Calculated properties

one Cd atom on free-standing monolayer 1T-HfS2 with two S vacancies, one in each face and as close as they can be (at the transition state for passing through) was studied in r2SCAN+rVV10, where its sheet deformation energy equals 0.83 eV. Within r2SCAN+rVV10, one Cl atom on free-standing graphene with a single C vacancy whose 3 rim atoms are replaced by N (at the transition state for passing through) (remark: bonds of the sheet break open) is found to have a deformation energy E_def of the sheet of 5.32 eV and a net spin magnetisation of 0.00 Bohr magnetons.